Calculated properties

Al,Cl-codoped monoclinic Hf0.5Zr0.5O2 (P21/c) with Al on 6.25% of cation sites and Cl on 3.12% of anion sites, fully relaxed Hf15Zr15Al2O62Cl2 supercell, one special quasi-random structure / r2SCAN / mean static dielectric constant at fixed strain 18.9 / smallest principal static relative permittivity, strain-clamped 16.2 / ε2^S (static, ε1^S ≤ ε2^S ≤ ε3^S, principal values) 19.5 / highest principal component of the static clamped-strain permittivity 21.1
HfN (Fm-3m), unsupported (111) film with a thickness of 0.65 nm, made, 5 atomic layers, Hf-terminated on both sides, T = 300 K, transport along [10-1] / PBEsol on rescaled r2SCAN geometries (remark: not checked against measurements) / ballistic conductance per unit width at E − EF = -0.2 eV 9.14 G₀/nm / ballistic conductance per unit width at E − EF = -0.1 eV 8.27 G₀/nm / ballistic conductance per unit width at E − EF = +0.1 eV 7.57 G₀/nm / ballistic conductance per unit width at E − EF = +0.2 eV 6.76 G₀/nm
(001)-oriented polar orthorhombic Hf0.5Zr0.5O2 film (space group Pca2_1) between two short-circuited RuAl(110) electrodes, 8 cation planes thick, ordered alloy, CsCl-type RuAl strained to fit the film, abrupt single-domain model, polarization counted from cubic fluorite, with 1 O added for each outermost cation at its top interface, polarized away from the top interface, at the interface that the polarization points toward / r2SCAN+rVV10 (remark: not checked against measurements; an electrode reconstructed; the film reconstructed here) / out-of-plane separation Δz between the film's outermost cations and the electrode's terminating plane 2.43 angstrom / rumpling of the electrode's first atomic plane 0.51 angstrom / area-normalized Bader charge of the adjacent half-electrode -0.16 e/nm² / avg. Bader charge, outermost film O -1.37 e / maximum protrusion of film oxygen beyond the film's outermost cations 0.94 angstrom
acac adsorbed on Al/Cu-terminated θ-CuAl2(101), acac: acetylacetonate / rev-vdW-DF2 / shortest O–Al bond length between adsorbate and surface 1.85 angstrom / r_max(C–C), adsorbate-internal bonds 1.49 angstrom / longest intra-adsorbate C-O bond length 1.31 angstrom
amorphous 3:1:1 indium-gallium-zinc oxide, O atom (bonded to 3 In and 1 Zn; 2.40 Å from the defect) at an O vacancy (charge +2; the missing O was bonded to 4 In; nearest metals In at 2.2 Å, In at 2.6 Å, In at 2.7 Å, In at 3.1 Å and In at 3.6 Å) / r2SCAN (remark: such values missed their lab check; a learned potential made the glass) / NQCC C_Q for ¹⁷O 3.36 MHz / electric field gradient asymmetry parameter 0.32
GaN, Be interstitial neighboring a B atom occupying a Ga lattice site, charge 0, C1 but nearly Cs symmetry, local vibrational mode: the 9th highest of 13, in a phonon gap / r2SCAN / mode KE fraction on one Ga (2.09 Å from defect Be) 0.02 / angle between the c axis and the displacement of the defect B atom 61 deg
gaseous PHMe2, name: dimethylphosphine / binary-encounter-Bethe (BEB) theory on G0W0 levels//ωB97X-D3(BJ) (remark: not checked against measurements) / electron energy at the peak of the ionisation cross section 66 eV
diffusion of Ga through the fcc Ir lattice / r2SCAN (remark: this method missed its lab check) / sum of migration energy and any defect formation energy 3.95 eV
cubic diamond (C), H interstitial neighboring a Sn substitutional, total spin moment of 1 μB in the 0 charge state and 0 μB in the -1 charge state / r2SCAN (remark: the pair isn't bound at some charges; this method missed its lab check) / E(0/−) - E_VBM 3.24 eV / E_CBM - E(0/−) 1.12 eV
Zr(NMe2)4 adsorbed on a free monolayer of WSe2, molecularly adsorbed at 0.66 per nm² / r2SCAN+rVV10 / adsorption-induced deformation energy of the surface 0.00 eV / deformation energy of the adsorbate 0.19 eV / interaction term of the adsorption energy, with adsorbate and surface in their deformed geometries -0.95 eV / adsorption energy contribution from nonlocal vdW correlation -0.72 eV
Si(111), with one OH on each top Si atom, ordered monolayer of the aminosilane C10H17NSi (O-H* + R-SiMe2(NMe2) → O-SiMe2R* + HNMe2, R = phenyl) / rev-vdW-DF2 (remark: this kind of calculation missed its lab check; at one density or more, includes a rearrangement of the surface) / most favourable monolayer density in terms of energy per molecule (of 2.23, 2.61 and 3.13) 2.23 molecules/nm²
aqueous cleavage of the Si-O bond of Si(OH)3-OB(OH)2 (a cluster model of borosilicate glass) by OH⁻ with N(CH3)4⁺, explicit solvation by 3 extra waters, 1 molar etchant in preassociated form, associative channel / ωB97M-V/SMD//B3LYP-D4 (remark: this method missed its lab check) / Gibbs energy of activation at 25 °C taken as the largest increase from the reactants or any preceding minimum 55.6 kJ/mol / log10 of the Eyring rate constant per bond (s⁻¹) at 25 °C and 1 M preassociated etchant 3.1
a-InGaO (In:Ga = 1:2), O atom (bonded to 2 In and 1 Ga; 2.65 Å from the defect) at interstitial H (charge +1; as a hydroxyl; nearest metals Ga at 2.3 Å, Ga at 2.4 Å, In at 2.8 Å, Ga at 3.0 Å and Ga at 3.0 Å) / r2SCAN (remark: not checked against measurements; a learned potential made the glass; without the cell's charged background, about 0.2 eV higher per unit of positive charge; with the core hole its sign may differ) / initial-state O 1s core-level shift (CLS) from the mean O binding energy in the defect-free film -0.07 eV / initial-state contribution to the O 1s binding energy shift, referenced to the same atom with no defect present 0.13 eV
bare GaAs (110) substrate, Cl atom (bonded to Cl) of intact adsorbed Cl2, adsorbed at an areal density of 0.74/nm² / r2SCAN+rVV10 (remark: at best metastable, as a reacted form is lower) / r(Cl-Cl) 2.28 angstrom / Δz above the uppermost heavy atom of the adsorbate-free surface 2.6 angstrom
La2O3(0001) (hexagonal, hydroxylated, 10.0 OH/nm²), N atom (in C6H17N2OZr; bonded to 2 C and Zr; one of 2 alike) of the adsorbed product of the step O-Zr(NEtMe)3* + H2O → O-Zr(NEtMe)2(OH)* + HNEtMe (earlier: Zr(NEtMe)4 binds at O-H and loses NEtMe as HNEtMe), adsorbed at an areal density of 0.83/nm² / HSE06 ΔSCF on r2SCAN+rVV10 geometries (remark: not checked against measurements; one of several forms of this termination; the surface is metastable, as it has a lower form; the product may have lower forms; a little less sure, as it converged slowly) / ΔBE(N 1s) vs. N bonded to 2 C and Zr in Zr(NEtMe)4(g) -1.54 eV
AlSb, Fe interstitial, q = +1, S = 3/2, without phonon–carrier scattering, n_def = 1×10²⁰ cm⁻³ / PBEsol (partly with r2SCAN force constants) + T-matrix and Boltzmann transport (remark: the same calculation in r2SCAN missed its lab check on dopants that give free carriers; the defect's scattering is probably a little low; leaves out scattering by the defect's spin or reorientation; sensitive to a small gap between the defect's levels) / 300 K lattice thermal conductivity with phonon MFPs boundary-limited to 20 nm 3.83 W/(m K) / 300 K lattice thermal conductivity with phonon MFPs boundary-limited to 100 nm 7.69 W/(m K) / 300 K lattice thermal conductivity with phonon MFPs boundary-limited to 1000 nm 14.0 W/(m K)
bare Mo(110) surface, surface Mo atom (bonded to 10 Mo, and to Ti and I of the adsorbate; level with the adsorbate-free surface's top heavy atom; one of 4 alike) beside reacted TiI4 (split into I3Ti (on Mo) and I (on Mo)), adsorbed at an areal density of 0.89/nm² / r2SCAN+rVV10 (remark: other products may be lower) / Mo-Mo bond length (min) 2.65 angstrom / maximum Mo–Mo bond length 3.17 angstrom / molybdenum–titanium bond distance to the adsorbate 2.57 angstrom / molybdenum–iodine bond distance to the adsorbate 2.81 angstrom
amorphous Ga2O3, O atom (bonded to 3 Ga; 3.39 Å from the defect) at an O vacancy holding one H (charge -1; as H on metal; the missing O was bonded to 3 Ga; nearest metals Ga at 1.4 Å, Ga at 1.7 Å, Ga at 2.1 Å, Ga at 3.1 Å and Ga at 3.5 Å) / HSE06 on r2SCAN geometries (remark: such values missed their lab check; a learned potential made the glass; metals trap two of the electrons) / NQCC C_Q for ¹⁷O 4.01 MHz
GaP, Mo interstitial, minimum-energy geometry along the jump path / HSE06 (remark: not checked against measurements) / isotropic elastic dipole in charge state 0 (positive for lattice expansion) 3.3 eV
gaseous InOF, name: fluorooxoindium / binary-encounter-Bethe (BEB) theory on G0W0 levels//ωB97X-D3(BJ) (remark: not checked against measurements) / electron energy at the peak of the ionisation cross section 98 eV
AlI adsorbed on (110)-oriented, Al/Co-terminated CoAl after prior adsorption of 6.6 O atoms per nm², in-plane cell area 0.91 nm² / rev-vdW-DF2 / shortest Al–Co bond length between adsorbate and surface 2.50 angstrom / shortest aluminum-aluminum bond from adsorbate to surface 2.69 angstrom / length of the Al–I bond in the adsorbed state 2.46 angstrom
a-Ta2O5 (4.7 OH/nm²), etch step HCl(g) → Cl (held as an anion, near the surface but with no covalent bond to it) + H (on 1 O) (HCl splitting its H-Cl bond, starting over Ta and O), simulation cell of 1.27 nm² / rev-vdW-DF2//r2SCAN+rVV10 (remark: not checked against measurements; one patch of a glass that a learned potential made; the surface is metastable, as it has a lower form) / energy change on adsorption of the intact reactant (negative if bound) -0.56 eV / energy change on forming the product from the separated reactants -0.76 eV / energy of the same dissociation relative to the separated reactants, product in its lowest-energy structure found even if bonded otherwise than in the equation -0.93 eV
aqueous-phase [Sb(C2H4NO2)(OH)5]−, octahedral, singlet, ligand bound by 1 amine N; ligand, in any protonation state: glycinate / ωB97M-V/SMD//B3LYP-D4 with no outer waters / Sb–ligand Wiberg bond order (amine N donor) 0.40 / Sb–OH Wiberg bond index (min) 0.57 / maximum Sb–OH Wiberg bond index 0.62
rutile GeO2, Si atom occupying a Ge lattice site neighboring a F atom occupying an O lattice site, charge +1, C2v symmetry, local vibrational mode: the 2nd highest of 2, in a phonon gap / r2SCAN (remark: its lab check passed, but had no case like this; may lie within the host's longitudinal optical band) / vibrational frequency in the harmonic approximation 483 1/cm
Pd at the coincidence interface of Mo(110) with Ti-terminated TiN(111), one solute atom per 0.98 nm², matched at 14:13 surface cells, rotated by 0.8°, TiN strained by 0.2% and -2.7% / PBEsol (remark: the same calculation in r2SCAN missed its lab check; an idealized interface, with no sites tried inside the TiN) / Δ(2γ_int) per solute atom in the Rice-Wang model, solute on the Mo fracture surface (negative = embrittling) -0.46 eV
amorphous 5:1:6 indium-gallium-zinc oxide, O atom (bonded to 1 In, 1 Ga and 2 Zn; 3.39 Å from the defect) at an O vacancy (charge 0; the missing O was bonded to 4 Zn; nearest metals Zn at 1.6 Å, Zn at 1.6 Å, Zn at 1.7 Å, Zn at 2.1 Å and Ga at 3.5 Å) / r2SCAN (remark: not checked against measurements; a learned potential made the glass; with the core hole its sign may differ) / initial-state O 1s core-level shift (CLS) from the mean O binding energy in the defect-free film -0.27 eV / initial-state contribution to the O 1s binding energy shift, referenced to the same atom with no defect present -0.13 eV
polar orthorhombic (Pca21) HfO2 with Mg on 3.12% of the cation sites and Ta on 6.25% of the cation sites, stress-free, one quasi-random Hf29Ta2MgO64 cell, uniform polarization reversal with the polar and spacer layers swapping roles / r2SCAN+rVV10 (remark: this method missed its lab check; real films switch at far lower fields) / intrinsic coercive field from the maximum slope of the switching path, forward 14.7 MV/cm / theoretical intrinsic coercivity from the steepest slope of the polarization-reversal path, backward 14.9 MV/cm
Ir(CO) adsorbed on the mixed aluminum/iridium-terminated (110) face of IrAl already covered with 6.8 Al(CH3) species per square nanometer, in-plane cell area 1.02 nm² / RPBE//rev-vdW-DF2 (remark: the same calculation in rev-vdW-DF2 missed its lab check on clean surfaces) / ΔE_form (ref. Ir(s), CH4(g), H2O(g), H2(g)) 0.38 eV / change in E_ads with respect to the pristine surface (positive = less strongly bound) -1.81 eV
bare C54-TiSi2(001), surface Ti atom (bonded to H and 8 Si, and to B of the adsorbate; level with the adsorbate-free surface's top heavy atom) beside intact adsorbed BH3, coverage 0.64 per nm² / RPBE ΔSCF on r2SCAN+rVV10 geometries (remark: its lab check passed, but had no case like this; the thin slab distorts; the surface is metastable, as it has a lower form; its calibration, in a metal, may not carry over; a bond of the surface opens) / binding energy of the Ti 2p3/2 photoemission line (zero at the Fermi level, calibrated using one measured line) 453.97 eV
cleavage of CHNH2* into CNH2* and H* on Al/Cu-terminated η2-CuAl(001) (setting with b shortest and a longest) / RPBE//rev-vdW-DF2 / barrier height from the adsorbed reactant to the transition state 1.44 eV
CdTe, As atom occupying a Te lattice site neighboring an As atom occupying a Te lattice site, charge +2, atom: As with 1 As at 2.45 Å and 3 Cd at 2.58 to 2.68 Å, part of the defect / r2SCAN / net Bader charge on As in the ground state -0.47 e
monoclinic ZrO2 (P21/c), Nb on Zr's site next to a vacancy of O, charge -1, spin 1, on the O site with 4 Zr at a mean 2.21 Å, about C1 symmetry, nucleus: O with 3 Zr at 2.17 to 2.19 Å and 1 Nb at 2.24 Å, 2.24 Å from the atom with the most spin / DD-PBE0 on HSE06 geometries / a_iso(¹⁷O) 1.09 MHz / ¹⁷O anisotropic hfi parameter (A∥ − a)/2 1.89 MHz / nuclear quadrupole coupling constant of ¹⁷O 0.65 MHz / net spin within the atom's Voronoi cell 0.065 electrons